[LDA+SOC] FeCu3 (space group I4/mmm): calculated band gap = 0.00 eV
[DFT (r2SCAN)] Mo2ZnN (space group P63/mmc): calculated band gap = 0.00 eV
[hybrid DFT (HSE06)] Co3Ni5 (space group P4/mmm), on the lattice of Co3Cu5: calculated band gap = 0.00 eV
[HISS] Ni4AgSn2Sb (space group I4/mmm): calculated band gap = 0.00 eV
[PBEsol+D3(BJ)] Be2Si2P3As (space group C2): calculated band gap = 0.90 eV
[hybrid DFT (HSE06)] Ti4Ni2Si3Ge (space group Amm2): calculated band gap = 0.00 eV
[WC] Sc3AlO (space group Pm-3m), ε_biax = +3% in the (111) plane: calculated band gap = 0.00 eV
[DD-r²SCANH] 21H-silicon carbide: calculated band gap = 2.86 eV; vs observed: SiC (4H, P63mc): band gap = 3.26 eV (indirect)
[hybrid DFT (HSE06)] Zr3IrCoNiAl3 (space group P-6), +3.6% biaxial strain in the (0001) plane: calculated band gap = 0.00 eV
[hybrid DFT (HSE06)] Be4FeSn (space group F-43m): calculated band gap = 0.66 eV
[hybrid DFT (HSE06)] Sc2O3 (scandia) (space group Pbca), ε_biax = +2.4% in the (100) plane: calculated band gap = 5.69 eV; vs observed: unstrained Sc2O3 (Ia-3): band gap = 5.7 eV
[GW (G₀W₀@PBE)] SiAsS3 (space group C2/m): calculated band gap = 2.49 eV